DFT results

Crystal; Space group; System; Functional; Remark; Result
tetragonal V6AlGa; P-4m2, no. 115; -1.5% equibiaxial strain in (001), other strain components zero; PET-OMat-S (machine-learned potential); doubtful: this method may have relaxed the cell to another structure than the given one; "strain energy 7.194 meV atom⁻¹; mean in-plane stress σ_∥ (positive = tensile) -5.799 GPa"
tetragonal Ta5VCr2; I4/mmm, no. 139; (110) plane strained biaxially by +3%; MACE-MPA-0 (machine-learned potential); -; "strain energy 28.25 meV atom⁻¹; mean in-plane stress σ_∥ (positive = tensile) 8.888 GPa"
rhombohedral HgZn3STe3; R3m, no. 160; (0001) plane strained biaxially by -0.75%; r2SCAN; -; "strain energy 0.982 meV atom⁻¹; mean in-plane stress σ_∥ (positive = tensile) -0.713 GPa"
trigonal CV2; P-3m1, no. 164; uniaxial strain ∥ [0001]: -1.2%; PET-MAD-S 1.6 (machine-learned potential); -; "strain energy 1.856 meV atom⁻¹; uniaxial tensile stress (negative in compression) -4.846 GPa"
Ga2BPAs2; Imm2; +1% biaxial strain in the (001) plane; PBEsol; -; "strain energy 1.605 meV atom⁻¹; mean in-plane stress σ_∥ (positive = tensile) 1.539 GPa"
cubic FeCo7; Fm-3m, no. 225; (001) plane strained biaxially by +2%; WC; -; "strain energy 6.752 meV atom⁻¹; mean in-plane stress σ_∥ (positive = tensile) 4.562 GPa"
ilmenite-type ZnTiO3; R-3; +1% biaxial strain in the (0001) plane; r2SCAN; -; "strain energy 2.644 meV atom⁻¹; mean in-plane stress σ_∥ (positive = tensile) 4.194 GPa"
trigonal W2MoSiC4; P3m1, no. 156; (0001) plane strained biaxially by -1%; PET-OMat-S (machine-learned potential); -; "strain energy 2.264 meV atom⁻¹; mean in-plane stress σ_∥ (positive = tensile) -3.018 GPa"
27H-SiC; -; (0001) plane strained biaxially by -0.5%; r2SCAN; -; "strain energy 1.021 meV atom⁻¹; mean in-plane stress σ_∥ (positive = tensile) -3.196 GPa"
antiperovskite Sc3InN; -; (111) plane strained biaxially by +2.4%; PET-OMAD-S (machine-learned potential); -; "strain energy 14.38 meV atom⁻¹; mean in-plane stress σ_∥ (positive = tensile) 5.400 GPa"
monoclinic HfZr3S3Se5; Cm, no. 8; applied [010]–[100] shear of +1.5%; rev-vdW-DF2; -; "strain energy 0.205 meV atom⁻¹; τ_shear 0.183 GPa"
ZrSnSSe3; -; sheet, -1% uniaxial strain in its plane, at right angles to a shortest lattice vector; PBEsol; -; "strain energy 0.706 meV atom⁻¹; σ_2D (uniaxial, tensile positive) -0.530 N/m"
chalcopyrite ZnSiAs2; -; -3.6% equibiaxial strain in (110), other strain components zero; PET-OMat-S+D3(BJ) (machine-learned potential); -; "strain energy 33.78 meV atom⁻¹; mean in-plane stress σ_∥ (positive = tensile) -7.539 GPa"
cubic NaSrHgBi; F-43m, no. 216; (001) plane strained biaxially by -3%; PET-MAD-S 1.6 (machine-learned potential); -; "strain energy 9.908 meV atom⁻¹; mean in-plane stress σ_∥ (positive = tensile) -1.722 GPa"
CsHgTlCl6; P312; +2% uniaxial strain along [11-20]; r2SCAN; -; "strain energy 0.342 meV atom⁻¹; uniaxial tensile stress (negative in compression) 0.172 GPa"
CaAgSb; Pnma; +1.5% biaxial strain in the (001) plane, other dimensions held; PET-OMAD-S (machine-learned potential); -; "strain energy 3.712 meV atom⁻¹; mean in-plane stress σ_∥ (positive = tensile) 1.615 GPa"
rhombohedral In2Al5P5Sb2; R3m, no. 160; +3% [11-20] uniaxial strain, lateral dimensions fixed; PBEsol; -; "strain energy 7.822 meV atom⁻¹; uniaxial tensile stress (negative in compression) 3.391 GPa"
CrRu2; C2/m; -2.4% biaxial strain in the (001) plane; PET-OMat-S (machine-learned potential); -; "strain energy 24.80 meV atom⁻¹; mean in-plane stress σ_∥ (positive = tensile) -13.31 GPa"
CsNaBi2Ti4O12; Amm2; -1.5% biaxial strain in the (001) plane, other dimensions held; MACE-MPA-0 (machine-learned potential); -; "strain energy 4.245 meV atom⁻¹; mean in-plane stress σ_∥ (positive = tensile) -3.189 GPa"
TiSi2-type RuAl2; -; +2% equibiaxial strain in (001), other strain components zero; PET-OMAD-S (machine-learned potential); -; "strain energy 12.23 meV atom⁻¹; mean in-plane stress σ_∥ (positive = tensile) 6.820 GPa"
trigonal Ba3SrTaNbO9; P3m1, no. 156; (0001) plane strained biaxially by +3%; r2SCAN; doubtful: two programs disagree under PBEsol; strain energy 15.64 meV atom⁻¹
monoclinic PbTiAs2O8; C2/m, no. 12; +4.5% equibiaxial strain in (010), other strain components zero; SevenNet-l3i5 (machine-learned potential); -; "strain energy 19.59 meV atom⁻¹; mean in-plane stress σ_∥ (positive = tensile) 4.317 GPa"
rhombohedral CaPS3; R-3, no. 148; uniaxial strain ∥ [1-100]: +4.5%; rev-vdW-DF2; -; "strain energy 8.237 meV atom⁻¹; uniaxial tensile stress (negative in compression) 2.480 GPa"
hexagonal MoNi7; P-6m2, no. 187; (0001) plane strained biaxially by +1%; EAM (force field); -; "strain energy 2.561 meV atom⁻¹; mean in-plane stress σ_∥ (positive = tensile) 3.445 GPa"
orthorhombic CeRu2CP; Cmcm, no. 63; (001) plane strained biaxially by +2.25%; PET-OMat-S (machine-learned potential); -; "strain energy 14.65 meV atom⁻¹; mean in-plane stress σ_∥ (positive = tensile) 6.941 GPa"
monoclinic Cr3PtAu4; P2/m, no. 10; +2.4% [100] uniaxial strain, lateral dimensions fixed; PET-OMat-S (machine-learned potential); -; "strain energy 6.223 meV atom⁻¹; uniaxial tensile stress (negative in compression) 4.740 GPa"
tetragonal Hf3NbO8; P-4m2, no. 115; (001) plane strained biaxially by -0.75%; rev-vdW-DF2; -; "strain energy 2.062 meV atom⁻¹; mean in-plane stress σ_∥ (positive = tensile) -4.503 GPa"
Ba2IrAu; R3m; -1.2% biaxial strain in the (0001) plane; SevenNet-l3i5 (machine-learned potential); -; "strain energy 4.481 meV atom⁻¹; mean in-plane stress σ_∥ (positive = tensile) -1.619 GPa"
tetradymite-type Sb2SeTe2; -; (11-20) plane strained biaxially by -1%; r2SCAN+D3(BJ); -; "strain energy 1.423 meV atom⁻¹; mean in-plane stress σ_∥ (positive = tensile) -0.735 GPa"
monoclinic Cu2HgGeSe3Te; Cm, no. 8; uniaxial strain ∥ [010]: +2.4%; PET-MAD-S 1.6 (machine-learned potential); -; "strain energy 2.446 meV atom⁻¹; uniaxial tensile stress (negative in compression) 1.325 GPa"
orthorhombic BaTi2O5; Pnma, no. 62; uniaxial strain ∥ [010]: +1.6%; rigid-ion Morse (force field); -; "strain energy 1.428 meV atom⁻¹; uniaxial tensile stress (negative in compression) 2.031 GPa"
Pr2O3; P-3m1; -1.2% biaxial strain in the (11-20) plane; MACE-MPA-0 (machine-learned potential); -; "strain energy 2.277 meV atom⁻¹; mean in-plane stress σ_∥ (positive = tensile) -1.912 GPa"